First-principles data

Task: estimate the r2SCAN+D3(BJ) result for Sb4AlN5 (R3m).
Answer: heat of formation 0.28 eV/atom

Q: What does r2SCAN+rVV10 give for NbTaCN (Pmma) (remark: doubtful: it includes the strain energy of another functional's geometry)?
A: The heat of formation is -1.01 eV/atom.